Simulation summary

## the gas-phase dissociation TiFCl2 → TiFCl + Cl
ωB97M-V//ωB97X-D3(BJ) results
remark: not checked against measurements
bond cleavage energy at 0 K: 4.61 eV

## the gas-phase dissociation Si(NMe2)3(OH) → Si(NMe2)2(OH) + NMe2
PBE0-D3(BJ)//ωB97X-D3(BJ) results
remark: not checked against measurements
bond cleavage energy at 0 K: 4.04 eV

## splitting of a free GeCl2Br2 molecule into neutral GeClBr2 and Cl fragments
B2GP-PLYP-D3(BJ)//ωB97X-D3(BJ) results
remark: not checked against measurements
bond cleavage energy at 0 K: 3.66 eV

## the gas-phase dissociation HfCl4(PMe3) → HfCl4 + PMe3
r²SCAN-D4//ωB97X-D3(BJ) results
remark: not checked against measurements
bond cleavage energy at 0 K: 1.04 eV

## the gas-phase dissociation SiF2ClBr → SiF2Cl + Br
ωB97M-V//ωB97X-D3(BJ) results
remark: not checked against measurements
bond cleavage energy at 0 K: 4.14 eV

## gas-phase dissociation Hf(NH2)(NMe2)2 → Hf(NH2)(NMe2) + NMe2
B2GP-PLYP-D3(BJ)//ωB97X-D3(BJ) results
remark: not checked against measurements
bond cleavage energy at 0 K: 3.82 eV

## splitting of a free PCl2Br molecule into neutral PClBr and Cl fragments
r²SCAN-D4//ωB97X-D3(BJ) results
remark: not checked against measurements
bond cleavage energy at 0 K: 3.20 eV

## the gas-phase dissociation SiH(OH)2 → Si(OH)2 + H
ωB97M-V//ωB97X-D3(BJ) results
remark: not checked against measurements
bond cleavage energy at 0 K: 1.55 eV